Computed values

[isotropic Eliashberg theory in PBEsol, with spin-orbit coupling] Pd3Bi5Te [P3m1]: superconducting transition temperature from isotropic Eliashberg theory including spin-orbit coupling = 0.3 K